Simulation summary

Cu3Ga2(SeO3)6 (P21/c)
functional: r2SCAN
single-crystal elastic constant C44: 44.1 GPa
single-crystal elastic constant C55: 28.1 GPa
single-crystal elastic constant C66: 29.6 GPa
single-crystal elastic constant C15: -3.3 GPa
single-crystal elastic constant C25: 6.2 GPa
single-crystal elastic constant C35: -7.4 GPa

TiNb2Te4 (#12)
functional: r2SCAN
electronic density of states at the Fermi level N(EF): 0.46 per eV per atom

Ta2B (I4/mcm)
functional: r2SCAN
reflectivity (450 nm): 52 %
reflectivity (550 nm): 50 %
reflectivity (633 nm): 53 %
reflectivity (650 nm): 54 %

YCo2RhSi2 (Imma)
functional: HSE06
calculated energy band gap: 0.00 eV

SrCaAgAu (#38)
functional: r2SCAN
mean Bader atomic volume of strontium: 21.2 Å^3
mean Bader atomic volume of calcium: 16.4 Å^3
mean Bader atomic volume of silver: 35.8 Å^3
mean Bader atomic volume of gold: 39.4 Å^3

HfTi2Fe3 (P4/mmm)
functional: r2SCAN
DOS(EF) (with SOC): 0.22 per eV per atom
binding energy per atom relative to free atoms (SOC included): 5.02 eV atom⁻¹

CdFe2Br8 (#12)
functional: r²SCAN+U+rVV10
splitting between the top valence band and the next same-spin band: 0.00 eV

Ra2ZrSnO6 (#225)
functional: HSE06
calculated energy band gap: 5.50 eV